First-principles data

formula	symmetry	case	method	remark	γ<sub>surf</sub> [J/m2]
Hf<sub>5</sub>TaRu<sub>6</sub>(0 0 1) surface	Immm	d<sub>slab</sub> = 20.3 Å	HSE06	doubtful: it includes the strain energy of another functional's geometry	2.3
Ti<sub>5</sub>Ge(1 0 0) surface	Cmmm	d<sub>slab</sub> = 5.8 Å	HSE06	doubtful: it includes the strain energy of another functional's geometry	1.8
RuCo<sub>2</sub>Ni(11-20) surface	R3m	d<sub>slab</sub> = 5.1 Å	PET-OMat-S (machine-learned potential)	-	2.4
CoPd<sub>2</sub>(0 0 1) surface	C2/m	d<sub>slab</sub> = 5.9 Å	HSE03	doubtful: it includes the strain energy of another functional's geometry	1.0
Ba<sub>6</sub>Au<sub>2</sub>Al(1 0 0) surface	Fmmm	d<sub>slab</sub> = 11.4 Å	r2SCAN	-	0.4
Mg<sub>2</sub>Cd<sub>3</sub>Te<sub>5</sub>(1 0 0) surface	I-4m2	d<sub>slab</sub> = 9.2 Å	MACE-MPA-0 (machine-learned potential)	-	0.2
CoAs<sub>2</sub>O<sub>6</sub>(10-11) surface	P-31m	d<sub>slab</sub> = 9.1 Å	PBEsol	not the ground state	0.9
Fe<sub>6</sub>Co(11-20) surface	R-3	d<sub>slab</sub> = 5.2 Å	MACE-MPA-0 (machine-learned potential)	-	2.7
RuIrCu(1 0 1) surface	P4/nmm	d<sub>slab</sub> = 10.4 Å	HISS	doubtful: it includes the strain energy of another functional's geometry	2.8
(100) Fe₂UCSi surface	No. 63	5.5 Å thick	MACE-MPA-0 (machine-learned potential)	-	2.2
Sc<sub>2</sub>RuZn<sub>2</sub>(1 1 0) surface	I4/mmm	d<sub>slab</sub> = 6.8 Å	BEEF-vdW	doubtful: it includes the strain energy of another functional's geometry	1.3
NiCu<sub>2</sub>(0001) surface	P-3m1	d<sub>slab</sub> = 6.1 Å	PET-OMat-S (machine-learned potential)	-	1.6
AgIn<sub>4</sub>(0 0 1) surface	I4/m	d<sub>slab</sub> = 9.8 Å	PET-OMat-S (machine-learned potential)	doubtful: the cells may differ in a second way, such as a distortion that only some of them made, so their differences needn't come from the stated change	0.2
Fe<sub>8</sub>Si(1 1 0) surface	I4/mmm	d<sub>slab</sub> = 10.3 Å	PBEsol	-	3.3
Mg<sub>2</sub>PdBi(1 1 0) surface	P4/mmm	d<sub>slab</sub> = 7.0 Å	HSE06	doubtful: it includes the strain energy of another functional's geometry	0.6
MgNb<sub>2</sub>Rh<sub>3</sub>(1 1 0) surface	P4/mmm	d<sub>slab</sub> = 8.3 Å	r2SCAN	-	2.1